Simulation summary

Compound & Space group & Case & Method & Remark & Specific surface energy [J/m2] \\
\hline
delafossite copper indium oxide & R3̄m & (101̄0) face, t_film = 4.8 Å & DFT (PBEsol) & - & 1.4 \\
ordered Ge₀.₅Si₀.₅O₂ & P4̄2₁m & (100) face, t_film = 8.6 Å & DFT (PBE) & doubtful: it includes the strain energy of another functional's geometry & 0.9 \\